the Cd3Se2Te (010) surface (Cc) (d_slab = 11.4 Å) was studied in HSE06 hybrid DFT, where its electron affinity χ equals 4.10 eV.

the CsAcS2 (11-20) surface (R3m) (d_slab = 8.8 Å) was studied in HSE06 hybrid DFT, where its electron affinity χ equals 1.38 eV.

Within HSEsol, the CaCoF4 (001) surface (I41/a) (d_slab = 8.2 Å) is found to have an electron affinity χ of 2.37 eV.

Within DFT (PBEsol), a film, in (100) orientation, of ordered Sc0.2In0.8N (~7 Å thick ({310} of the parent cubic lattice), outermost In replaced by Al) is found to have an electron affinity χ of 4.70 eV.

the Tl2ReCl2Br4 (110) surface (C2/m) (d_slab = 5.7 Å) was studied in HISS (remark: not the ground state), where its electron affinity χ equals 4.03 eV.

the Ge3SSeTe (010) surface (Cm) (d_slab = 4.0 Å) was studied in HSEsol, where its electron affinity χ equals 3.84 eV.

the GaAlBAs3 (100) surface (Imm2) (d_slab = 3.8 Å) was studied in DFT (PBEsol), where its electron affinity χ equals 3.88 eV.

The (110) surface of K2NiO2 (I4/mmm) (5.5 Å film) was studied in HISS, where its electron affinity χ equals 0.96 eV.

the Sc2Te3 (010) surface (C2/m) (d_slab = 6.1 Å) was studied in r2SCAN meta-GGA, where its electron affinity χ equals 4.14 eV.

the AmI2 (001) surface (P21/c) (d_slab = 7.6 Å) was studied in DFT (PBEsol), where its electron affinity χ equals 3.90 eV.

Within DFT-LDA, the YMoN3 (110) surface (P21/m) (d_slab = 11.9 Å) is found to have an electron affinity χ of 4.49 eV.

Within HSE06 hybrid DFT, a sheet of AsP is found to have an electron affinity χ of 3.79 eV.